Calculated properties

Compound, System, Functional, Remark, Length of the breaking Ni-N bond in the transition state [Å], Magnitude of the TS imaginary frequency with the slab atoms held fixed [cm⁻¹], Bader charge on the adsorbate in the transition state (net) [e], Zero-point energy correction to the forward activation energy [eV]
reaction NiCp(NO)* → Ni(Cp)* + NO* on Al/Ni-terminated NiAl(110) precovered with 4.3 C2H5 per nm², 0.94 nm² cell, rev-vdW-DF2, "the barrier may be too high, as the path starts above the reactants' lowest state; the layer rearranges into a higher form than its reference, and a lower one may exist", 2.56, 134, -1.82, -0.05